DFT results

HSE06 hybrid DFT predicts that Bi substituting for Se (site 4 of 4) in Zn2MgSe2Te (space group P3m1) (1 in 12) (remark: doubtful: the run may have ended in a false, metastable or unconverged electronic or spin state) has a theoretical max. energy gap near EF of 1.339 eV, a theoretical energy gap between occupied and unoccupied states of 0.000 eV, a total spin moment per cell of 0.000 μ_B and a highest spin magnetic moment among all atomic sites of 0.058 μ_B.

HISS predicts that the (100) surface plane of TlHBr2 (space group I4/mcm) (14.7 Å film) has a theoretical Eg of 3.92 eV.

AM05+U predicts that neutral antisite Cr on the Sr sublattice in CrSrF4 (space group I4/mcm) (24-atom cell) has a total spin moment per cell of 20 μ_B and a highest spin magnetic moment among all atomic sites of 3.783 μ_B.

HSE06 hybrid DFT gives Ca substituting for Mg (site 2 of 3) in Cu2LaMg6 (space group P4/mmm) (1 in 24) a ΔE_sub of 0.32 eV.